Calculations on Sc in Ru at 600 K with DFT (r2SCAN) yield a Gibbs free energy of grain boundary segregation of -0.587 eV, a segregation energy at the most favorable site of -0.907 eV and a solute relaxation volume of 4.903 Å3. Calculations on Li in Au at 500 K with DFT (r2SCAN) yield a Gibbs free energy of grain boundary segregation of -0.093 eV, a segregation energy at the most favorable site of -0.097 eV and a solute relaxation volume of -3.859 Å3. With DFT (r2SCAN), we obtain for Ag in the Ti matrix (T = 750 K) a Gibbs free energy of grain boundary segregation of -0.261 eV, a segregation energy at the most favorable site of -0.220 eV and a solute relaxation volume of -0.794 Å3. Calculations on K in the Cu matrix (T = 500 K) with DFT (r2SCAN) yield a Gibbs free energy of grain boundary segregation of -1.820 eV, a segregation energy at the most favorable site of -1.989 eV and a solute relaxation volume of 16.699 Å3. With DFT (r2SCAN), we obtain for the As impurity in HCP Co at T = 650 K a Gibbs free energy of grain boundary segregation of -0.132 eV, a segregation energy at the most favorable site of -0.223 eV and a solute relaxation volume of 3.609 Å3. Calculations on Sn in the Ta matrix (T = 400 K) with DFT (r2SCAN) yield a Gibbs free energy of grain boundary segregation of -0.425 eV, a segregation energy at the most favorable site of -0.358 eV and a solute relaxation volume of 2.834 Å3. With DFT (r2SCAN), we obtain for La in Ti at 900 K a Gibbs free energy of grain boundary segregation of -0.307 eV, a segregation energy at the most favorable site of -0.562 eV and a solute relaxation volume of 13.020 Å3. Calculations on the Mo impurity in HCP Co at T = 450 K with DFT (r2SCAN) yield a Gibbs free energy of grain boundary segregation of -0.150 eV, a segregation energy at the most favorable site of -0.222 eV and a solute relaxation volume of 4.453 Å3. With DFT (r2SCAN), we obtain for Pt in the Ir matrix (T = 450 K) a Gibbs free energy of grain boundary segregation of -0.309 eV, a segregation energy at the most favorable site of -0.493 eV and a solute relaxation volume of 1.042 Å3. With DFT (r2SCAN), we obtain for Hf in W at 900 K a Gibbs free energy of grain boundary segregation of -0.637 eV, a segregation energy at the most favorable site of -0.766 eV and a solute relaxation volume of 3.582 Å3. With DFT (r2SCAN), we obtain for Re in Pd at 450 K a Gibbs free energy of grain boundary segregation of -0.464 eV, a segregation energy at the most favorable site of -0.755 eV and a solute relaxation volume of -1.710 Å3. With DFT (r2SCAN), we obtain for Ti in Pt at 500 K a Gibbs free energy of grain boundary segregation of -0.036 eV, a segregation energy at the most favorable site of -0.182 eV and a solute relaxation volume of -0.824 Å3.